Simulation summary

We ran r2SCAN on NaReSiO6 (I-4) and found that its net spin moment is 0.0 μB per atom.